{"formula": "amorphous Al₂O₃ surface with an OH density of 7.2 nm⁻²", "case": "(cyclopentadienyl)indium adsorbed on a full inhibitor layer of (dimethylamino)trimethylsilane (bound by SiMe3(NMe2) + H* → SiC3H9* + C2H7N; 2.7 per nm²), in-plane cell area 1.11 nm², pressure of the gas 10 Pa", "xc": "transition-state theory on r2SCAN+rVV10", "remark": "not checked against measurements; one patch of a glass that a learned potential made; the slab has a lower form; with estimated vibrations", "log10 θeq of the intact molecule at 250 °C, neglecting reactions": -7.3}
{"formula": "amorphous HfO₂ surface with an OH density of 6.7 nm⁻²", "case": "reaction [C6H4FN]H* + Hf(NMe2)4 → [C6H4FN]Hf(NMe2)3* + HNMe2 (Hf(NMe2)4 = tetrakis(dimethylamido)hafnium) at a full inhibitor layer of FC6H4NH2 (bound by FC6H4NH2 + OH* → C6H5NF* + H2O; 3.3 per nm²), less one molecule per cell,, slab cell with a surface area of 1.19 nm²", "xc": "ωB97M-V//r2SCAN+rVV10", "remark": "not checked against measurements; one patch of a glass that a learned potential made", "ΔETS (vs. separated reactants) [eV]": -0.26, "reaction barrier from the adsorbed state [eV]": 1.04}
{"formula": "clean NiSi(010) facet (space group No. 62 in the Pnma setting, shortest lattice vector b)", "case": "MoO2Cl2 adsorbed, in-plane cell area 1.13 nm², pressure of the gas 10 Pa", "xc": "transition-state theory on rev-vdW-DF2//r2SCAN+rVV10", "remark": "not checked against measurements; a structure isn't fully relaxed; includes a rearrangement of the surface; the adsorbed molecule has a nearly broken bond; the slab has a lower form", "log10 θeq of the intact molecule at 250 °C, neglecting reactions": 0.0}
{"formula": "clean (100)-oriented TiN surface", "case": "reaction C2H6ClSi* → CH3* + CH3ClSi* at a full inhibitor layer of dichlorodimethylsilane (bound by SiMe2Cl2 → SiC2H6Cl* + Cl*; 1.7 per nm²), slab cell with a surface area of 1.78 nm²", "xc": "optB88-vdW//r2SCAN+rVV10", "remark": "r2SCAN+rVV10 missed its lab check on layers' densities and losses", "energy barrier to reaction [eV]": 1.77}
{"formula": "bare Cu(111) surface", "case": "dimethylbis(methylcyclopentadienyl)hafnium adsorbed on a full inhibitor layer of aniline (bound by aniline → C6H6N* + ½ H2; 5.4 per nm²), less one molecule per cell,, in-plane cell area 1.48 nm², pressure of the gas 10 Pa", "xc": "transition-state theory on r2SCAN+rVV10", "remark": "not checked against measurements; with estimated vibrations", "log10 θeq of the intact molecule at 250 °C, neglecting reactions": -8.8}
{"formula": "bare Ru(0001) surface", "case": "HfCl4 adsorbed on a full inhibitor layer of butyltrihydroxysilane (bound by Si(nBu)(OH)3 → SiC4H11O3* + ½ H2; 5.1 per nm²), less one molecule per cell,, in-plane cell area 1.57 nm², pressure of the gas 10 Pa", "xc": "transition-state theory on rev-vdW-DF2//r2SCAN+rVV10", "remark": "not checked against measurements; it binds more strongly between the inhibitors; the reference layer relaxed to a lower form; with estimated vibrations", "log10 θeq of the intact molecule at 250 °C, neglecting reactions": -10.1}
{"formula": "bare W(110)", "case": "reaction Hf(MeCp)2Me2 → C14H19Hf* + H* (by C-H scission; Hf(MeCp)2Me2 = dimethylbis(methylcyclopentadienyl)hafnium) at a full inhibitor layer of bis(dimethylamino)dimethylsilane (bound by SiMe2(NMe2)2 → SiC4H12N* + C2H6N*; 1.3 per nm²), 1.48 nm² cell", "xc": "optB88-vdW//r2SCAN+rVV10", "remark": "not checked against measurements; the inhibitors move aside, over an unknown barrier", "ΔETS (vs. separated reactants) [eV]": 0.88, "reaction barrier from the adsorbed state [eV]": 1.71, "inhibitor-induced shift in transition-state energy (inhibited minus uninhibited surface, each at its best site) [eV]": 2.54, "E(adsorbed products) − E(separated reactants) [eV]": 0.17}
{"formula": "amorphous SiO₂ surface with an OH density of 4.1 nm⁻²", "case": "reaction C2F3O2* + H2O → CF3COOH + OH* at a full inhibitor layer of CF3COOH (bound by CF3COOH + OH* → C2O2F3* + H2O; 3.4 per nm²), in-plane cell area 1.45 nm², pressure of the gas 10 Pa", "xc": "transition-state theory on ωB97M-V//r2SCAN+rVV10", "remark": "r2SCAN+rVV10 missed its lab check on layers' densities and losses; an unconfirmed saddle; one patch of a glass that a learned potential made; the slab has a lower form; with estimated vibrations", "Arrhenius activation energy for reaction from the adsorbed state (250 °C) [eV]": 0.87, "base-10 logarithm of the unimolecular rate constant from the adsorbed state in s⁻¹ at 250 °C": 6.3, "common logarithm of the rate coefficient for the reverse process (per second) at 250 °C": 7.8, "log10 of the reaction probability per surface collision at 250 °C": -5.5}
{"formula": "hydroxylated monoclinic ZrO2(-111), with 4.5 bridging OH per nm², carrying the product of Ru(chd)(CO)3 → Ru(chd)(CO)2* + CO", "case": "reaction Ru(chd)(CO)2* + H2 → Ru(chd)(CO)(H2)* + CO, in-plane cell area 1.33 nm², pressure of the gas 10 Pa", "xc": "transition-state theory on ωB97M-V//r2SCAN+rVV10", "remark": "not checked against measurements", "base-10 logarithm of the unimolecular rate constant from the adsorbed state in s⁻¹ at 250 °C": 0.9}
{"formula": "β-Si₃N₄(0001) functionalized with Si-H (6.0 nm⁻²) and NH (6.0 nm⁻²)", "case": "reaction N-H* + Ru(tmm)(CO)3 → N-Ru(CO)3(tmm·H)* (Ru(tmm)(CO)3 = tricarbonyl(trimethylenemethane)ruthenium), in-plane cell area 1.50 nm², pressure of the gas 10 Pa", "xc": "transition-state theory on rev-vdW-DF2//r2SCAN+rVV10", "remark": "this method missed its lab check on sticking probabilities; with estimated vibrations", "log10 of the net rate per site in s⁻¹ at 150 °C, ignoring competing reactions": -31.0, "log10 of the net rate per site in s⁻¹ at 250 °C, ignoring competing reactions": -25.4, "log10 of the net rate per site in s⁻¹ at 350 °C, ignoring competing reactions": -21.6, "log10 of the net rate per site in s⁻¹ at 450 °C, ignoring competing reactions": -18.8}
{"formula": "bare Mo(110)", "case": "MoF6 adsorbed on a full inhibitor layer of aniline (bound by aniline → C6H6N* + ½ H2; 2.6 per nm²), 1.54 nm² cell", "xc": "transition-state theory on optB88-vdW//r2SCAN+rVV10", "remark": "not checked against measurements; each molecule is taken to wait as the bound ion; the adsorbed precursor is ionized, so this holds only at about one per cell; with estimated vibrations", "Arrhenius parameter Ea of molecular desorption at 400 °C [eV]": 1.80, "log10 of the first-order rate constant for molecular desorption in s⁻¹ at 250 °C": -2.1, "log10 of the first-order rate constant for molecular desorption in s⁻¹ at 400 °C": 1.8, "log10 of the first-order rate constant for molecular desorption in s⁻¹ at 550 °C": 4.3}
{"formula": "amorphous Ta2O5 with 4.7 OH per nm², carrying the product of O-H* + MoOF4 → O-MoOF3* + HF", "case": "H2 adsorbed, 1.27 nm² cell", "xc": "transition-state theory on ωB97M-V//r2SCAN+rVV10", "remark": "not checked against measurements; one patch of a glass that a learned potential made; the precursor's own reaction is doubtful; the slab has a lower form", "log10 of the first-order rate constant for molecular desorption in s⁻¹ at 150 °C": 12.2, "log10 of the first-order rate constant for molecular desorption in s⁻¹ at 250 °C": 12.2, "log10 of the first-order rate constant for molecular desorption in s⁻¹ at 350 °C": 12.2, "log10 of the first-order rate constant for molecular desorption in s⁻¹ at 450 °C": 12.2}